Calculated properties

In experiments on unstrained GeSe2 (P21/c), the band gap is 2.5 eV (crystalline). tetragonal GeSe2 (space group No. 122) (-1% biaxial strain in the (110) plane) was studied in HISS, where its theoretical direct band gap equals 3.217 eV.